cobalt disilicide in Fm-3m, isolated 0.71 nm thick (100) slab, 5 atomic layers, Si-terminated on both sides, T = 300 K, transport along [001] by DFT (r2SCAN) (remark: not checked against measurements) -> G<sub>ball</sub>/W (ΔE<sub>F</sub> = -0.2 eV) 8.05 G₀/nm, G<sub>ball</sub>/W (ΔE<sub>F</sub> = -0.1 eV) 7.72 G₀/nm, G<sub>ball</sub>/W (ΔE<sub>F</sub> = +0.1 eV) 8.10 G₀/nm, G<sub>ball</sub>/W (ΔE<sub>F</sub> = +0.2 eV) 7.77 G₀/nm
niobium arsenide in I4<sub>1</sub>md, isolated 1.77 nm thick (001) slab, 12 atomic layers thick, inequivalent surfaces, Nb termination on top, in-plane current along the less conductive <100> direction at 300 K by RPBE on rescaled r²SCAN geometries (remark: not checked against measurements) -> Sharvin conductance per unit width 5.93 G₀/nm, ballistic electrical conductance divided by cross-section area 0.258 ×10¹⁵ S/m², ballistic conductance per unit area relative to bulk 4.83, bulk-normalized conductivity (CRTA, same τ as bulk) 3.34, G↑/(G↑ + G↓) in the ballistic limit (↑ = majority spin) 50 %
ruthenium in P6<sub>3</sub>/mmc, isolated 2.35 nm thick (0001) slab, [1-100] transport, 11 ML slab, 300 K by RPBE on rescaled r²SCAN geometries (remark: not checked against measurements) -> G<sub>ball</sub>/W (ΔE<sub>F</sub> = -0.2 eV) 43.5 G₀/nm, G<sub>ball</sub>/W (ΔE<sub>F</sub> = -0.1 eV) 43.4 G₀/nm, G<sub>ball</sub>/W (ΔE<sub>F</sub> = +0.1 eV) 47.5 G₀/nm, G<sub>ball</sub>/W (ΔE<sub>F</sub> = +0.2 eV) 47.1 G₀/nm
molybdenum disilicide in I4/mmm, isolated 1.19 nm thick (101) slab, 12-atomic-layer slab, both surfaces Si-terminated, unrelaxed spacing of 0.99 Å to the subsurface Mo layer, T = 300 K, transport along [1-1-1] by DFT (r2SCAN) (remark: not checked against measurements) -> Sharvin conductance per unit width 6.24 G₀/nm, ballistic electrical conductance divided by cross-section area 0.408 ×10¹⁵ S/m², ballistic conductance per unit area relative to bulk 3.01, bulk-normalized conductivity (CRTA, same τ as bulk) 1.69
Ir in Fm-3m, free-standing 0.96 nm thick (100) film, 5 atomic layers, 300 K, current along [011] by PBEsol on rescaled r²SCAN geometries (remark: not checked against measurements) -> G<sub>ball</sub>/W (ΔE<sub>F</sub> = -0.2 eV) 21.5 G₀/nm, G<sub>ball</sub>/W (ΔE<sub>F</sub> = -0.1 eV) 21.4 G₀/nm, G<sub>ball</sub>/W (ΔE<sub>F</sub> = +0.1 eV) 21.2 G₀/nm, G<sub>ball</sub>/W (ΔE<sub>F</sub> = +0.2 eV) 21.9 G₀/nm
Rh in Fm-3m, free-standing 0.76 nm thick (100) film, 4 atomic layers, 300 K, current along [011] by PBEsol + non-self-consistent spin-orbit coupling on rescaled r²SCAN geometries (remark: not checked against measurements; functionals differ widely on its moments) -> G<sub>ball</sub>/W (ΔE<sub>F</sub> = -0.2 eV) 19.4 G₀/nm, G<sub>ball</sub>/W (ΔE<sub>F</sub> = -0.1 eV) 21.5 G₀/nm, G<sub>ball</sub>/W (ΔE<sub>F</sub> = +0.1 eV) 18.3 G₀/nm, G<sub>ball</sub>/W (ΔE<sub>F</sub> = +0.2 eV) 15.0 G₀/nm
molybdenum phosphide in P-6m2, isolated 1.75 nm thick (0001) slab, 11 atomic layers, Mo-terminated on both sides, ordered N adlayer of 5.5 atoms/nm² on the top surface, T = 300 K, transport along [1-100] by PBEsol on rescaled r²SCAN geometries (remark: not checked against measurements) -> Sharvin conductance per unit width 10.7 G₀/nm, ballistic electrical conductance divided by cross-section area 0.478 ×10¹⁵ S/m², ballistic conductance per unit area relative to bulk 0.771, bulk-normalized conductivity (CRTA, same τ as bulk) 0.413, ballistic conductance ratio G/G<sub>clean</sub> (same crystallographic direction) 0.755
Cu in Fm-3m, free-standing 1.07 nm thick (100) film, 6 atomic layers, with 7.8 F atoms/nm² adsorbed in an ordered layer on the top face, 300 K, current along [011] by PBEsol on rescaled r²SCAN geometries (remark: not checked against measurements) -> Sharvin conductance per unit width 7.74 G₀/nm, ballistic electrical conductance divided by cross-section area 0.561 ×10¹⁵ S/m², ballistic conductance per unit area relative to bulk 0.474, bulk-normalized conductivity (CRTA, same τ as bulk) 0.371, ballistic conductance ratio G/G<sub>clean</sub> (same crystallographic direction) 0.491
titanium disilicide in Fddd, isolated 1.24 nm thick (111) slab, slab of 20 atomic planes at 300 K, two silicon-terminated surfaces, each cut 0.28 Å above the next silicon plane, current flow parallel to [1-10], indexed with a shortest and c longest by RPBE on rescaled r²SCAN geometries (remark: not checked against measurements; partly reconstructed from the ideal cut) -> Sharvin conductance per unit width 7.30 G₀/nm, ballistic electrical conductance divided by cross-section area 0.451 ×10¹⁵ S/m², ballistic conductance per unit area relative to bulk 0.736, bulk-normalized conductivity (CRTA, same τ as bulk) 0.389
ruthenium aluminide in Pm-3m, isolated 1.05 nm thick (110) slab, slab of 5 atomic layers, ordered F adlayer (7.9 atoms/nm²) on the top surface, 300 K, transport along [1-10] by DFT (r2SCAN) (remark: not checked against measurements; magnetic here, unlike the bulk, perhaps spuriously; functionals differ widely on its moments) -> G<sub>ball</sub>/W (ΔE<sub>F</sub> = -0.2 eV) 12.2 G₀/nm, G<sub>ball</sub>/W (ΔE<sub>F</sub> = -0.1 eV) 10.9 G₀/nm, G<sub>ball</sub>/W (ΔE<sub>F</sub> = +0.1 eV) 9.35 G₀/nm, G<sub>ball</sub>/W (ΔE<sub>F</sub> = +0.2 eV) 7.90 G₀/nm
IrAl in Pm-3m, isolated 2.33 nm thick (110) slab, [1-10] transport, 11 ML slab, 300 K by DFT (r2SCAN) (remark: not checked against measurements) -> Sharvin conductance per unit width 7.67 G₀/nm, ballistic electrical conductance divided by cross-section area 0.255 ×10¹⁵ S/m², ballistic conductance per unit area relative to bulk 0.834, bulk-normalized conductivity (CRTA, same τ as bulk) 0.696